First-principles data

Task: estimate the HSE06 on r2SCAN geometries result for interstitial C at the C core of the basal 90° Shockley partial in SiC (P63mc) (4H polytype, Burgers vector 1/3⟨1-100⟩, line along ⟨11-20⟩, glide plane (0001), core structure: glide set, with the double-period reconstruction, one defect per 12.3 Å of line) (remark: not checked against measurements).
Answer: ground-state charge of the core-segregated defect with E_F at the middle of the band gap 0.00 e, most stable charge state in the bulk with the Fermi level at mid-gap 0.00 e, ε(0/-1) − E_VBM,bulk at the core 2.12 eV, charge transition level ε(+2/+1) in the bulk, relative to the VBM 0.99 eV, charge transition level ε(+1/0) in the bulk, relative to the VBM 1.52 eV and charge transition level ε(0/-1) in the bulk, relative to the VBM 2.58 eV

Q: What does DFT-r2SCAN give for an O atom (bonded to 1 In, 1 Ga and 1 Zn at 1.86 to 2.10 Å) in amorphous In-Ga-Zn-O (In:Ga:Zn = 2:1:2) (undefected host, quenched structure no. 2) (remark: such values missed their lab check; a learned potential made the glass)?
A: The electric quadrupole coupling constant C_Q of the O-17 nucleus is 4.30 MHz and the asymmetry parameter of the nuclear quadrupole interaction is 0.58.

Task: estimate the r2SCAN on r2SCAN+rVV10 geometries result for intact adsorbed CF3COOH on amorphous SiO₂ surface at a coverage of 4.1 Si-CH₃ groups per nm² (adsorbate coverage of 0.69 per nm²) (remark: one small patch, and a learned potential made the glass).
Answer: change in vacuum level on adsorption (after minus before) 0.08 eV

Q: What does DFT-HSE06 give for Ti on Hf's site near the interface of amorphous HfO2 on amorphous SiO2 (0.4 Å into the amorphous HfO2 from interface 2, at a site bonded to 7 O) (remark: one site in one model)?
A: The total spin magnetisation in charge state -3 is 1 μB, the d_min of the Ti atom (bond to O, q = -3) is 2.024 Å, the atomic charge of Ti in the intrinsic atomic orbital basis, charge state -3 is 1.29 e and the Hirshfeld spin population of the most spin-polarized atom, Ti, charge state -3 is 0.89 μB.

Task: estimate the r2SCAN+rVV10 result for a C adatom on Co(0001) (remark: not checked against measurements).
Answer: adatom adsorption energy E_ads (gas-phase atom as zero, negative if bound) -6.428 eV

Task: estimate the r2SCAN-D4/SMD//B3LYP-D4 result for the reaction in water in which H₂O₂, acting with the F⁻ anion, oxidizes the Si–Ge bond of Si(GeH₃)(OH)₂-GeH₃ (a molecular model of SiGe) (3 more explicit waters, c(etchant) = 1 mol/L, etchant preassembled, oxidation in multiple steps) (remark: this method missed its lab check; the change with temperature is unreliable; ωB97M-V's barriers for Ge and SiGe are far above those from measured etch rates).
Answer: common logarithm of the transition-state theory (TST) rate per bond per second with 1 molar pre-associated etchant at 80 °C 6.9

Q: What does DFT-r2SCAN give for Co_N in ZrN (zirconium(III) nitride) (Fm3̄m) (remark: not checked against measurements)?
A: The dissolution energy of Co with bulk Co and N₂ as reference states is 5.33 eV.

Q: What does HSE06 on r2SCAN geometries give for an O atom (bonded to 4 In at 2.14 to 2.24 Å) in amorphous In-Ga-Zn-O (In:Ga:Zn = 10:1:1) (undefected host, quenched structure no. 2) (remark: such values missed their lab check; a learned potential made the glass)?
A: The electric quadrupole coupling constant C_Q of the O-17 nucleus is -2.64 MHz.

Task: estimate the r2SCAN+rVV10 result for Y/Sc co-doped o-HfO₂ (nonpolar Pbcn, 6.25 cation% Y, 6.25 cation% Sc, 3.12% of O sites vacant for charge compensation) (fully relaxed, single Hf₂₈Y₂Sc₂O₆₂ SQS).
Answer: effective coordination number of Y 5.6, average bond distance of Y to its bonded neighbors 2.242 Å, effective coordination number of Hf 5.7, average bond distance of Hf to its bonded neighbors 2.076 Å, effective coordination number of Sc 4.7 and average bond distance of Sc to its bonded neighbors 2.060 Å

Task: estimate the DFT (LDA) result for perovskite (SrTiO₃)_4 containing 1 substitutional Si at Ti positions (unstressed P4/m structure, pseudo-cubic axes ordered a ≤ b ≤ c) (remark: the same calculation in r2SCAN+rVV10 missed its lab check; omits the quantum motion that keeps real SrTiO3 non-polar).
Answer: soft-mode frequency along the a axis 109 1/cm, soft-mode frequency along the b axis 109 1/cm, polar soft-mode frequency ω_SM along c 174 1/cm, Δε_soft/ε_ion along a 0.28, soft-mode fraction of the ionic dielectric tensor component ε_ion,bb 0.28 and soft-mode dielectric strength normalised to the sum over all polar phonons (E ∥ c) 0.17

Task: estimate the transition-state theory on r2SCAN+rVV10 result for the reaction O-[C6H11]* + Hf(NMe2)4 → O-Hf(NMe2)3* + [C6H11]NMe2 (Hf(NMe2)4 = tetrakis(dimethylamido)hafnium) at a full inhibitor layer of 3-hexyne (bound by hexyne + H* → C6H11*; 2.7 per nm²), less one molecule per cell, on amorphous TiO2 with 4.1 OH per nm² (1.46 nm² cell, gas at 10 Pa) (remark: not checked against measurements; one patch of a glass that a learned potential made; with estimated vibrations).
Answer: log10(net TOF / s⁻¹) at 150 °C, without competing reactions -2.0, log10(net TOF / s⁻¹) at 250 °C, without competing reactions -2.8 and log10(net TOF / s⁻¹) at 350 °C, without competing reactions -3.2

Task: estimate the HSE06 on r2SCAN geometries result for an In atom (neighbours O at 2.11, 2.12, 2.13 and 2.23 Å; nearest metal Ga at 3.09 Å; 1.96 Å from the defect) with the most spin in its sphere at an O vacancy (charge +1; the missing O was bonded to 1 In, 2 Ga and 1 Zn; nearest metals In at 2.0 Å, Ga at 2.0 Å, Zn at 2.5 Å, Ga at 2.5 Å and Ga at 3.5 Å) in amorphous In-Ga-Zn-O (In:Ga:Zn = 3:2:1) (remark: a learned potential made the glass; this form is never the stable one in HSE06).
Answer: integrated s spin density within the atom's PAW sphere 0.065 electrons, p-electron spin moment of the atom within its PAW sphere 0.072 electrons and n_d↑ − n_d↓ in the atom's PAW sphere 0.012 electrons

Q: What does scalar-relativistic r2SCAN give for an isolated pair of neutral Ir and Pb atoms (lowest electronic state found, relative to the separate atoms) (remark: not checked against measurements; lacks spin-orbit coupling, which matters here)?
A: The pair potential V(r) at r = 2 Å is 0.220 eV, the pair potential V(r) at r = 2.2 Å is -2.839 eV and the pair potential V(r) at r = 2.4 Å is -3.664 eV.

Q: What does HISS give for an Ga3≡N• dangling bond near the HfO₂/GaN(0001) interface (N-face GaN(0001̄)/HfO₂, interface no. 2, 1.3 Å on the GaN side) (remark: one site in one model; the defect moves or rebonds away from this site; the same calculation in HSE06 failed its lab check on Si and SiC)?
A: The defect transition level (+1/-1) above E_V of GaN is 1.82 eV.

Q: What does ωB97M-V//ωB97X-D3(BJ) give for the gas-phase dissociation Y(vinyl)Cl2 → Y(vinyl)Cl + Cl (remark: not checked against measurements)?
A: The bond dissociation energy (BDE) at 0 K is 5.42 eV.

Q: What does PBE0-D3(BJ)//ωB97X-D3(BJ) give for the gas-phase dissociative electron attachment e⁻ + NHtBu → NtBu + H⁻ (parent molecule: tert-butylaminyl radical) (remark: not checked against measurements)?
A: The 0 K thermochemical threshold energy is 2.98 eV.